DFT results

Compound	Space group	Method	Eg (r2SCAN+SOC) [eV]
InTa(PO4)2	C2/m	r²SCAN + spin-orbit coupling	2.80